According to DFT-PBEsol, a (100) slab of LaRuNiGa2 in P4/nmm (8.7 Å slab) has a specific surface energy of 1.4 J m⁻².
According to DFT-r2SCAN, a (101) slab of AgAlSe2 in P4_2/m (8.6 Å slab) has a specific surface energy of 0.4 J m⁻².
According to DFT-PBEsol, the (010) surface of Pd7In3 in C2/m (8.2 Å film) has a specific surface energy of 1.6 J m⁻².
At the BEEF-vdW level, a (110) slab of Ti4Co5Ag in P4/mmm (8.4 Å slab) (remark: doubtful: it includes the strain energy of another functional's geometry) shows a specific surface energy of 1.9 J m⁻².
At the DFT-r2SCAN level, a (11-20) slab of SrCuBi in P-6m2 (9.1 Å slab) shows a specific surface energy of 0.7 J m⁻².
According to DFT-PBEsol, a (001) slab of MoIr2 in I4_1/amd (11.5 Å slab) has a specific surface energy of 3.7 J m⁻².
At the rev-vdW-DF2 level, a (110) slab of In5S7 in C2/m (10.8 Å slab) (remark: doubtful: it includes the strain energy of another functional's geometry) shows a specific surface energy of 0.5 J m⁻².
According to vdW-DF3-opt2, the (001) surface of NbNiB2 in Pnma (8.1 Å film) (remark: doubtful: it includes the strain energy of another functional's geometry) has a specific surface energy of 3.3 J m⁻².